DFT results

| formula | symmetry | case | method | result |
|---|---|---|---|---|
| Sr3Lu(BO3)3 | No. 148 | site: Lu2 | a calculation of Ce³⁺'s light (r2SCAN+U ΔSCF and a learned potential's force constants) | width of each of the two Ce³⁺ emission bands at 300 K 261 meV |
| Y3ZrTiSn3 | No. 188 | (10-11) surface plane | DFT-r2SCAN | surface energy 1.33 J/m2 |
| SrNb6O16 | Amm2 | - | HSE06 with spin-orbit coupling where it matters, at 300 K | electron density-of-states effective mass (HSE06) 1.15 m_e |
| ordered Ga0.5Al0.5N | No. 65 | interstitial helium atom | DFT-r2SCAN | Eb of one added He atom -1.73 eV; excess volume of the cell with one added He atom over the pristine cell 3.0 Å3; net cell magnetic moment change ΔM for one added He atom 0.00 μB |
| CaHf2SnS6 | No. 26 | - | r2SCAN+rVV10 | density 5.09 g/cm3; decomposition energy (negative if stable) 40 meV per atom; E_coh per atom 5.40 eV atom⁻¹ |
| Sr26Zn12HfO40 | No. 8 | - | DFT-r2SCAN | formation enthalpy -2.52 eV atom⁻¹ |
| Au3Ti8N6 | No. 160 | - | DFT-r2SCAN | volume 11.8 Å^3/atom |
| NaAgAu2Ti2O6 | No. 63 | - | DFT-r2SCAN | volume 12.9 Å^3/atom |
| La4Nb6O19 | I222 | - | DFT-r2SCAN | computed smallest direct gap 0.91 eV |
| Zr2(CN2)N2 | No. 194 | - | DFT-r2SCAN | formation enthalpy -1.28 eV atom⁻¹ |
| KSrRu3As3 | P4/nmm | - | r2SCAN+rVV10 | density 6.55 g/cm3; decomposition energy (negative if stable) 3 meV per atom; E_coh per atom 4.66 eV atom⁻¹; electronic density of states at the Fermi level N(EF) 0.31 per eV per atom |
| NiIn3 | No. 8 | (31-3) surface plane, no spin | RPBE | surface energy 0.56 J/m2 |